First-principles data

We ran PBE0-D3(BJ)//ωB97X-D3(BJ) on the gas-phase ion-pair formation e⁻ + GaCl(OMe) → Ga(OMe)⁺ + Cl⁻ + e⁻ (remark: not checked against measurements) and found that its thermochemical threshold at 0 K is 7.55 eV.

When a silicon vacancy in zinc-blende Si0.5Ge0.5 (ordered alloy, total magnetic moment 2 μB for q = 0 and 3 μB for q = -1, metastable configuration for q = 0) is calculated with DFT (r2SCAN) (remark: the spin is unsure), the ΔQ (0/-1) is 1.45 amu^½ Å and the maximum ionic displacement between the 0 and -1 charge states is 0.07 Å.

When an In atom (neighbours O at 2.08, 2.08, 2.21 and 2.37 Å; nearest metal In at 3.06 Å; 2.01 Å from the defect) with the most spin in its sphere at an O vacancy (charge +1; the missing O was bonded to 4 In; nearest metals In at 2.0 Å, In at 2.3 Å, In at 2.4 Å, In at 2.8 Å and In at 4.0 Å) in In2O3 in the amorphous phase is calculated with LAK on r²SCAN geometries (remark: a learned potential made the glass; it may ionize in a larger cell; this form is never the stable one in HSE06), the s contribution to the local spin moment in the PAW sphere is 0.118 electrons, the p contribution to the atom's net spin in its projector augmented-wave (PAW) sphere is 0.076 electrons and the d-projected spin population within the atomic PAW sphere is -0.001 electrons.

We ran transition-state theory with Eckart tunneling on ωB97M-V//ωB97X-D3(BJ) on the gas-phase abstraction NbF5 + H → NbF4 + HF (remark: not checked against measurements) and found that its base-10 logarithm of the limiting high-pressure rate constant k∞ in cm³ molecule⁻¹ s⁻¹ at 100 °C is -19.3, its base-10 logarithm of the limiting high-pressure rate constant k∞ in cm³ molecule⁻¹ s⁻¹ at 200 °C is -17.5, its base-10 logarithm of the limiting high-pressure rate constant k∞ in cm³ molecule⁻¹ s⁻¹ at 300 °C is -16.2 and its base-10 logarithm of the limiting high-pressure rate constant k∞ in cm³ molecule⁻¹ s⁻¹ at 400 °C is -15.4.

When tetragonal (P42/nmc) Hf0.5Zr0.5O2 with Gd on 12.5% of the cation sites and compensating vacancies on 3.12% of the O sites (clamped to the polar phase's (001) plane at -2% biaxial strain, in its own lowest orientation, one quasi-random Hf14Zr14Gd4O62 cell) is calculated with r²SCAN+rVV10 (remark: the tetragonal cell is distorted, and is tetragonal only on average; nearer to cubic than to tetragonal), the ρ is 8.379 g/cc and the effective polar phonon frequency ω_eff is 272 cm-1.

When adsorbed SiCl3N(CH3)2 on Si-terminated NbSi2(10-12) is calculated with optB88-vdW//rev-vdW-DF2 (remark: the same calculation in rev-vdW-DF2 missed its lab check), the binding energy to the surface (negative if bound) is -0.83 eV and the E_f vs. CH4(g), NH3(g), SiH4(g), HCl(g) and H2(g) is -2.05 eV.

We ran hybrid DFT (HSE06) on hydrogen interstitial defect in amorphous In-Ga-Zn oxide of metal composition In:Ga:Zn = 2:1:3 (independent structural model 3 with 162 atoms) (remark: a learned potential made the glass; the activation energy is too high, to judge by measurements) and found that its minimax barrier for long-range diffusion starting at the lowest-energy site, charge state +1 is 1.30 eV.

We ran ωB97M-V//ωB97X-D3(BJ) on the gas-phase ion-pair formation e⁻ + Zn(OH)(hfac) → Zn(hfac)⁺ + OH⁻ + e⁻ (hfac: hexafluoroacetylacetonato) (remark: not checked against measurements) and found that its thermochemical threshold at 0 K is 10.22 eV.